Y12In3Al (P4/mmm, #123) / TM / density of states within about 0.4 eV of the Fermi level: 1.220 states/eV per atom
Mn2GaGe (I4mm), (110) surface, 5.7 Å film / HSE06 hybrid DFT / density of states within about 0.2 eV of the Fermi level: 0.286 states/eV per atom / spin polarisation near the Fermi level: 20.25 % / largest spin moment on one atom: 4.189 μB
Pb2Cd2SnSe5 (R-3m), (11-20) surface, 6.3 Å film / SevenNet-0 (machine-learned potential) / surface energy: 0.3 J/m²
TiNi2Al5 (I4/mmm, #139) / MEAM (force field) (remark: doubtful: it relaxed to a cell whose proportions differ from the given one's by over 8%) / bulk modulus: 137 GPa
Sr2P2O7 (C2/m) / r2SCAN meta-GGA (remark: doubtful) / hole mass (harmonic mean over directions): 2.751 m_e
Rh3Bi2S2 (I2_13, #199), neutral H interstitial (H_i), 28-atom cell, from the pure elements / r2SCAN meta-GGA / defect formation energy: 0.4 eV
Ca2HfO4 (Pbam, #55) / GW (G0W0 from r²SCAN) / computed band gap: 5.9 eV
Ir3ZnGa2 (P4/mmm, #123) / r2SCAN meta-GGA / lattice constant a: 3.015 Å / lattice constant c: 9.036 Å / density: 15.80 g/cm³ / mean distance to the nearest neighbour: 2.590 Å / shortest distance between two atoms: 2.569 Å
BaIrO5 (P-1) / r2SCAN meta-GGA / density of states within about 0.4 eV of the Fermi level: 0.574 states/eV per atom
LiH2N (C2/c, #15), 2D form, 2 layers / rVV10 / computed band gap: 2.6 eV
B1 LuSe / HSE06 hybrid DFT / computed band gap: 0.0 eV
scheelite ScVO4, (001)-oriented surface, 5.3 Å film / DFT-LDA / electron affinity: 5.2 eV
Co3Al (Fm-3m, #225), (110)-oriented surface, 5.9 Å film / GGA-PBEsol / mean distance to the nearest neighbour: 2.374 Å / distance between the film's outermost nuclei: 4.330 Å / shortest distance between two atoms: 2.336 Å
Hf2BN (Cmcm, #63) / GGA-PBEsol / density of states within about 0.4 eV of the Fermi level: 0.276 states/eV per atom
Ba5SSe4 (Immm), (100) surface, 9.2 Å film / HSE06 hybrid DFT / computed band gap: 2.8 eV
ScTaCo2Bi2 (Pmn2_1, #31) / HSE06 hybrid DFT / energy of formation: -0.2 eV per atom
Ta2Ru3Si2 (R3m) / vdW-DF2 / computed widest gap near the Fermi level: 0.323 eV / computed gap between filled and empty levels: 0.323 eV
Sc3Ge4 (Cmcm), neutral Ge interstitial, 42-atom cell, Ge-rich / r²SCAN+D3(BJ)-ATM (remark: doubtful: it includes the strain energy of another functional's geometry) / defect formation energy: 1.6 eV
Na2InGaSe4 (I-4, #82), (100)-oriented surface, 10.1 Å film / optB88-vdW / computed smallest direct gap: 1.571 eV
CaTaNO2 (I4/mcm, #140), neutral Ca-on-Ta antisite (Ca_Ta), 40-atom cell, from the pure elements / r2SCAN meta-GGA / defect formation energy: 7.0 eV
TaWSi4 (P4/mmm, #123), (101)-oriented surface, 12.0 Å film / DFT-LDA / work function: 5.2 eV
MgScNi (P4/mmm, #123), (110)-oriented surface, 6.7 Å film / SevenNet-0 (machine-learned potential) / surface energy: 1.0 J/m²
AuCu2Zn (Pmm2, #25) / HSE06 hybrid DFT / density of states within about 0.4 eV of the Fermi level: 0.235 states/eV per atom
WMo2S3Te3 (Cm, #8) / r²SCAN+D3(BJ) / computed band gap: 0.6 eV